Within ωB97X-D3(BJ), gaseous TaCl4(NMe2)⁻ (doublet, anion of: tetrachloro(dimethylamido)tantalum) is found to have a maximum bond angle θ(Cl-Ta-N) of 109 deg.